Computed values

[HSE06 on r2SCAN geometries] InGaZnO4 with an amorphous structure, H atom (of a hydroxyl; nearest O at 0.972 and 2.10 Å; its O has Zn at 1.95 Å (which has 4 O), Zn at 2.17 Å (4 O), In at 2.27 Å (6 O)) at interstitial H (charge -1; as a hydroxyl; nearest metals Zn at 2.3 Å, In at 2.4 Å, Zn at 2.4 Å, Zn at 2.5 Å and Zn at 2.8 Å) (remark: such values missed their lab check, which had only other elements; a learned potential made the glass; it may ionize in a larger cell; metals trap two of the electrons, and in HSE06 such forms are almost never as stable as charge +1; includes a lasting rearrangement of the glass): ²H quadrupole coupling constant C_Q = 0.280 MHz, electric-field-gradient (EFG) asymmetry η = 0.03
[ωB97M-V//r2SCAN+rVV10] SiMe3Cl adsorbed on fluorinated monoclinic HfO2(001), with 7.6 bridging F per nm², coverage 0.95 per nm², intact (remark: not checked against measurements; one of several forms of this termination; the surface is metastable, as it has a lower form; at best metastable, as a reacted form is lower in r2SCAN+rVV10): binding energy to the surface (negative if bound) = -0.88 eV
[ωB97M-V//ωB97X-D3(BJ)] gaseous AlMe(OAc), name: (acetato)(methyl)aluminium: Al 3s component of the MO hosting the attached electron after geometry relaxation of the anion = 38 %, Al 3p component of the MO hosting the attached electron after geometry relaxation of the anion = 36 %, C 2p component of the MO hosting the attached electron after geometry relaxation of the anion = 10 %, weight of the relaxed anion's excess-electron orbital outside the span of the occupied free-atom shells = 7 %, RMS radius of the excess-electron orbital in the relaxed anion = 2.1 angstrom
[r2SCAN+rVV10] gaseous iodine pentafluoride (IF5), I atom (bonded to 5 F), isolated molecule: minimum bond distance r_min(I–F) = 1.83 angstrom, largest bond length d(I–F) = 1.89 angstrom
[r2SCAN+rVV10] wurtzite GaN with substitutional Zn (2.08% of cations) and substitutional O (2.08% of anions), stress-free, one quasi-random Ga47ZnN47O cell (remark: not checked against measurements): c-axis longitudinal speed of sound under open-circuit conditions = 8.13 km/s
[binary-encounter-Bethe (BEB) theory on Hartree-Fock orbitals with an ωB97M-V threshold] gaseous MgFCl, name: chlorofluoromagnesium (remark: not checked against measurements): Maxwellian EII rate coefficient at kT_e = 2 eV = 1e-16 m³/s, Maxwellian EII rate coefficient at kT_e = 3 eV = 1.1e-15 m³/s, Maxwellian EII rate coefficient at kT_e = 5 eV = 7.9e-15 m³/s, Maxwellian EII rate coefficient at kT_e = 10 eV = 4.4e-14 m³/s
[rev-vdW-DF2] C-adsorbed δ-Ni2Si(100) (Ni termination, axis order b < a < c), 1.05 nm² cell (remark: the surface itself rearranges; may be far too high, as forms that rebuild the surface were set aside): work function at a coverage of 7.6 per nm² = 5.07 eV, layer-averaged Bader charge of the adsorbates at a surface density of 7.6 nm⁻² = -1.29 e
[r2SCAN] amorphous In-Ga mixed oxide with a molar In-to-Ga ratio of 3:1, O atom (bonded to 3 In and 1 Ga; 1.78 Å from the defect) at an O vacancy (charge +2; the missing O was bonded to 2 In and 1 Ga; nearest metals In at 2.1 Å, Ga at 2.4 Å, In at 2.8 Å, In at 3.1 Å and In at 3.5 Å) (remark: such values missed their lab check; a learned potential made the glass; includes a lasting rearrangement of the glass): NQCC C_Q for ¹⁷O = -2.40 MHz, electric-field-gradient (EFG) asymmetry η = 0.47
[r2SCAN-D4//PBE0-D3(BJ)] gas-phase reaction In(OiPr)3 + H2O → In(OH)(OiPr)2 + iPrOH (remark: not checked against measurements; the saddle lies below the separated products; the reactants first form a complex; the barrier from the reactants' complex may be much higher): enthalpy of activation at 298 K (one step, relative to separated reactants) = -60.0 kJ mol⁻¹
[HSE06 (partly with r2SCAN force constants) + T-matrix and Boltzmann transport] zinc-blende BN, vacancy on the N sublattice, charge +1, no free-carrier scattering (remark: the same calculation in r2SCAN missed its lab check on dopants that give free carriers; the defect's scattering is probably a little low; from a small supercell, whose images affect the defect strongly; a lower structure may have been missed; this charge state may not be the stable one): defect concentration at which κ_latt(300 K) is 10% below its defect-free value = 5.6e+18 per cm³, defect concentration at which κ_latt(300 K) is 50% below its defect-free value = 8.9e+19 per cm³
[transition-state theory on rev-vdW-DF2//r2SCAN+rVV10] bare Pt(111), reaction Mo(C6H6)2 → C12H11Mo* + H* (by C-H scission), 1.07 nm² cell, gas at 10 Pa (remark: this method missed its lab check on sticking probabilities; crowded by its periodic images; its electronic state is in doubt): common logarithm of the rate coefficient for the reverse process (per second) at 250 °C = 4.6, log10 of the reaction probability per surface collision at 250 °C = 0.0
[optB88-vdW//rev-vdW-DF2] elementary step CH2C* + O* → CHC* + OH* on Ir(211) (remark: not checked against measurements): reaction energy with each species adsorbed separately = -0.22 eV
[TASK] missing N atom near the interface of a Si2N2O film on Si(001), 0.4 Å into the Si from interface 2, at a site bonded to 3 Si (remark: one site in one model; shallow levels aren't counted): q(EF = E_VBM), Si = 1 e, stable charge state with the Fermi level at the conduction band minimum of Si = -1 e
[optB88-vdW//rev-vdW-DF2] conversion of adsorbed NH3 and adsorbed bromine into adsorbed NH2 and adsorbed HBr on N/Ti-terminated TiN(100) (remark: the same calculation in rev-vdW-DF2 missed its lab check; freeing the products takes more than this barrier; a lower minimum lies just before the saddle; no saddle was found on the path; a reactant or product has no intact minimum): barrier along the proposed path, relative to the separately adsorbed reactants = 2.05 eV
[a mean-field microkinetic model on RPBE//rev-vdW-DF2 (worse than guessing on published processes)] Ru(CH2CHCHCH2)(CO)3/(CH3)2NNH2 thermal ALD process for Ru on Ru(0001), doses: 10 Pa for 2 s then 100 Pa for 10 s, with 5 s purges (remark: this model missed its lab check; the precursor already loosens a ligand as it lands; the model has no sink for the precursor's carbon, so any that stays limits growth; no growth of Ru, with solid C favoured; that may be false, as this functional puts deposition too far uphill): net growth per cycle (GPC) of Ru at 100 °C = 0.00 atoms/nm², net growth per cycle (GPC) of Ru at 200 °C = 0.00 atoms/nm², net growth per cycle (GPC) of Ru at 300 °C = 0.00 atoms/nm², net growth per cycle (GPC) of Ru at 400 °C = 0.00 atoms/nm²
[transition-state theory on optB88-vdW//r2SCAN+rVV10] Co(0001) (clean surface), reaction [C6H17N2Si]* + Ru(EtCp)2 → EtCp* + [C6H17N2Si]Ru(EtCp)* (Ru(EtCp)2 = bis(ethylcyclopentadienyl)ruthenium) at a full inhibitor layer of bis(dimethylamino)dimethylsilane (bound by SiMe2(NMe2)2 → SiC6H17N2* + ½ H2; 0.7 per nm²), 1.47 nm² cell, gas at 10 Pa (remark: not checked against measurements; from a constrained structure, not a true saddle; the product can fall back, so it assumes a further step that takes 1 s; with estimated vibrations): common logarithm of the net per-site reaction rate in s⁻¹ at 150 °C, competition from other reactions ignored = -15.0, common logarithm of the net per-site reaction rate in s⁻¹ at 250 °C, competition from other reactions ignored = -12.9, common logarithm of the net per-site reaction rate in s⁻¹ at 350 °C, competition from other reactions ignored = -12.8